First-principles data

compound  symmetry  case  theory  remark  result
SnO$_2$(110) (rutile, fluorinated, F coverage 9.3 nm⁻²)  -  reaction Sn(py)* + 4 F* → Sn vacancy + SnF4(py)(g) (py = pyridine) at a top Sn atom (originally bonded to 5 O and 1 F), 1.29 nm² slab cell  r²SCAN+rVV10  not checked against measurements; a state may be metastable; sensitive to the slab's thickness  desorption energy of the etching product 4.17 eV
clean Cu(100)  -  ordered monolayer of the phosphonic acid C6H2F5O3P (R-PO(OH)2 → RPO3H* + ½ H2, R = pentafluorophenyl), 3.94 molecules per square nanometre, with 2 in the computational cell  optB88-vdW on rev-vdW-DF2 geometries  this kind of calculation missed its lab check; such changes were mostly too negative; noisy by about 0.05 eV  work function change upon coating -0.03 eV
MoP  P$\bar{6}$m2  Mo-site Pd  r2SCAN  not checked against measurements  defect formation energy of dissolved Pd, chemical potentials fixed by bulk Pd and bulk Mo 1.77 eV
reaction Ti(NH3)CpCl* → Ti(NH2)CpCl* + H* on N/Ti-terminated TiN(100)  -  -  harmonic transition-state theory on optB88-vdW//rev-vdW-DF2  the same calculation in rev-vdW-DF2 missed its lab check on barriers  base-10 logarithm of the forward reaction rate constant in s⁻¹ at 200 °C 8.9; base-10 logarithm of the forward reaction rate constant in s⁻¹ at 300 °C 9.5; base-10 logarithm of the forward reaction rate constant in s⁻¹ at 400 °C 9.9; log10 k$_b$ (s⁻¹ per site, unit coverages) at 300 °C 2.1
Si  Fd$\bar{3}$m  V substituting for Si at an extrinsic stacking fault (ESF) on (111), q = +1  r2SCAN  an electronic state is unsure; the charge may not stay on the guest; the cell has no gap, so the charge may not stay on the guest  magnetic moment of V at the site nearest the fault plane 1.29 Bohr magnetons; m_V away from the fault (bulk-like site) 1.21 Bohr magnetons
aqueous cleavage of the Si-Si bond of SiF3-SiH2CH3 (a cluster model of carbon-doped silicon) by water  -  in neat water with 3 additional explicit waters, associative route  DLPNO-CCSD(T)/CBS//B3LYP-D4 plus ωB97M-V/SMD solvation  this method missed its lab check; a structure keeps a stray imaginary mode  Gibbs energy ΔG of the post-reactive complex relative to the reactants at infinite separation (25 °C) -86.5 kJ mol⁻¹
elementary step CH$_3$CH(CH$_3$)OH* → CH$_3$CH(CH$_3$)O* + H* on CH$_2$CHCH$_2$-covered Ir(111) with 2.9 preadsorbed CH$_2$CHCH$_2$ per nm²  -  slab cell with a surface area of 1.03 nm²  rev-vdW-DF2  this method missed its lab check on clean surfaces' barriers  transition-state energy relative to that on the clean surface, both referenced to the gas phase 0.10 eV
gaseous GeI  -  name: iodogermylidyne radical  binary-encounter-Bethe (BEB) theory on Hartree-Fock orbitals with an ωB97M-V threshold  this method missed its lab check  peak value of the total electron ionisation cross-section Q$_{ion}$ 9.80 Å²
heterolytic Nb–iPr cleavage of gas-phase Nb(iPr)Cl$_4$ by electron impact, yielding NbCl$_4$⁻ and the 2-propyl cation with the electron scattered  -  -  ωB97M-V//ωB97X-D3(BJ)  not checked against measurements; far from the other functionals  thermochemical reaction threshold ΔE(0 K) 5.88 eV
reaction Ni(dmap)2* → Ni(CH3N(CH3)CH2C(CH3)O)(dmap)* + H* on Ni/Si-terminated NiSi(111) precovered with 1.3 dmap per nm²  -  1.54 nm² cell, dmap: 1-dimethylamino-2-propoxide  rev-vdW-DF2  this method missed its lab check on clean surfaces' barriers; the barrier may be far too high, as the path may not begin at the reactant's lowest pose  activation barrier relative to the adsorbed reactant 2.14 eV; transition-state energy referenced to the vapour-phase reactant -2.15 eV
a 4-atom Rh cluster on bare α-MoO3(010)  -  lowest form found, unreacted with the surface  PBEsol  the same calculation in r2SCAN+rVV10 missed its lab check; an atom lies within the surface; includes a change of depth between the clusters  binding energy relative to separate adsorbed clusters of 2 and 2 atoms (positive if bound) 0.78 eV
the gas-phase ion-pair formation e⁻ + SbCl2(NEtMe) → SbCl(NEtMe)⁺ + Cl⁻ + e⁻  -  -  PBE0-D3(BJ)//ωB97X-D3(BJ)  not checked against measurements  thermochemical reaction threshold ΔE(0 K) 6.65 eV
H interstitial in 3:1:2 (In:Hf:Zn) amorphous In-Hf-Zn oxide  -  realization no. 3 of the 145-atom cell  r2SCAN  a learned potential made the glass; not checked against measurements  ⟨E⟩ over all O sites minus E of the most stable configuration found, charge state +1 0.87 eV; standard deviation of the energy distribution over all O sites, +1 charge state 0.40 eV
clean Si$_{0.5}$Ge$_{0.5}$(100)-p(2×2) with buckled dimers  -  surface Si atom (bonded to Si and 2 Ge, and to As of the adsorbate; 0.7 Å below the adsorbate-free surface's top heavy atom) beside intact adsorbed AsH3, surface coverage 0.82 nm⁻²  r²SCAN on r²SCAN+rVV10 geometries  one random arrangement of the alloy; at best metastable, as a reacted form is lower  ground-state q$_{Bader}$(Si) 0.20 e; atoms-in-molecules (AIM) charge on Si with the core vacancy present and its charge counted -0.58 e
GaN  -  Ga-site Re, charge +3, spin 1/2, about Cs symmetry, nucleus: N with 1 Re at 1.87 Å and 3 Ga at 2.05 to 2.11 Å, 1.87 Å from the atom with the most spin, mean of 2 alike  r²SCAN on HSE06 geometries  in a test radical the isotropic part was over 25% off the all-electron value  ¹⁴N isotropic hyperfine coupling constant 1.00 MHz; axial part b of the ¹⁴N hyperfine interaction (A∥ = a$_{iso}$ + 2b) 3.08 MHz
low-cristobalite SiO$_2$(101) with 4.9 single silanol groups per square nanometre  -  reaction O-Cu(hfac)* + HCOOH → O-Cu(O2CH)* + Hhfac (co-reactant's ligand exchange; following O-H* + Cu(hfac)2 → O-Cu(hfac)* + Hhfac; the grafted Cu is bonded to one O of the surface), in-plane supercell area 1.63 nm²  RPBE//r²SCAN+rVV10  not checked against measurements  adsorption energy before reaction (negative if bound) -0.13 eV; E$_{rxn}$ (separated products vs. separated reactants) 0.53 eV; overall reaction energy at the best site found, separated reactants to separated products 0.15 eV; ΔE$_{rxn}$ from the separated reactants to the adsorbed products, prior to desorption 0.94 eV; desorption energy of the gaseous product -0.41 eV
low-density amorphous InGaZnO$_4$ (5.53 g/cm³)  -  interstitial H (charge 0; as H on metal; nearest metals In at 2.1 Å, In at 2.7 Å, In at 2.8 Å, Zn at 3.0 Å and In at 3.4 Å)  HSE06  not checked against measurements; a learned potential made the glass  energy relative to the average of the two neighboring charge states, positive if this configuration is never stable, with only the hydride counted at -1 2.09 eV
clean Al(111)  -  reaction Ni(CO)4 → Ni(CO)3* + CO* (dissociative adsorption), in-plane supercell area 1.10 nm²  transition-state theory on r²SCAN+rVV10  this method missed its lab check on barriers; the saddle may be that of another motion  lg(r/s⁻¹) per free surface site, gas → TS, 1 Torr, 200 °C 4.0; lg(r/s⁻¹) per free surface site, gas → TS, 1 Torr, 300 °C 3.4; lg(r/s⁻¹) per free surface site, gas → TS, 1 Torr, 400 °C 3.0; log10 k (s⁻¹) for barrier crossing starting from an intermediate, 100 °C 10.9; log10 k (s⁻¹) for barrier crossing starting from an intermediate, 200 °C 11.4; log10 k (s⁻¹) for barrier crossing starting from an intermediate, 300 °C 11.7
a single Bi adatom at an A step (with a square microfacet) of Re(0001)  -  -  PBEsol  the same calculation in r2SCAN+rVV10 missed its lab check on metal adatoms  adatom adsorption energy at the lower step edge, referenced to the isolated atom (negative if bound) -5.291 eV
adsorbed N atom on the bare (110) surface of niobium  -  coverage of 0.81 nm⁻²  r²SCAN+rVV10  this method missed its lab check  E$_{ad}$ (negative values indicate attraction to the surface) -7.73 eV; adsorption energy with respect to 1/2 N$_2$(g) -2.93 eV
h-BN  P63/mmc  B on N's site next to a vacancy of N, at the measured lattice, charge 0, spin 1/2, about Cs symmetry, nucleus: B with 2 N at 1.43 to 1.44 Å and 1 B at 1.58 Å, 1.58 Å from the atom with the most spin  PBEsol on HSE06 geometries  -  ¹¹B Fermi contact term A$_{iso}$ -12.9 MHz; b(¹¹B) (A∥ = a + 2b) 2.31 MHz; boron-11 quadrupole coupling constant (QCC) 4.44 MHz; Voronoi spin population of the atom 0.049 electrons
argutite (GeO$_2$)  -  defect pair of a Ge vacancy and H in an interstitial position, charge -3, Cs symmetry, local vibrational mode: the highest of 2, mainly a stretch of O-H  PBEsol at r²SCAN's lattice  -  harmonic vibrational frequency 3158 cm^-1
Ga3AlP4  P-43m  I on P's site, an ordered alloy, with the pure elements as reservoirs  rev-vdW-DF2 with HSE06 band edges  not converged with the cell's size; not checked against measurements  defect formation energy at mid-gap 2.35 eV; thermodynamically stable charge state at E$_F$ = E$_{VBM}$ + E$_g$/2 2 e
the reaction H2* → 2 H* on Si-terminated Mo3Si(110) precovered with 17.7 H per nm²  -  1.35 nm² cell  harmonic transition-state theory on rev-vdW-DF2  this method missed its lab check on clean surfaces' barriers; the layer rearranges into a higher form than its reference, and a lower one may exist; the search may have missed a lower arrangement of the layer  log10 of the unblocked reaction probability per gas-surface encounter at 300 °C (no blocking by the layer) -4.8